* orthorhombic cesium lead bromide (Pnma): r2SCAN ΔE_f -1.50 eV per atom